Compound, Symmetry, Case, Functional, Remark, Average electron effective mass [m_e]
BeBrCl, Pbam, -3% uniaxial strain along [001], PBE+D3(BJ), -, 0.59
AlGa6Sb7, Imm2, -, r²SCAN, -, 0.03
antimony trioxide (Sb2O3), Fdd2, -, r²SCAN, doubtful, 1.12
ordered Cd0.25Mg0.75O, P-4m2, -, LDA, -, 0.29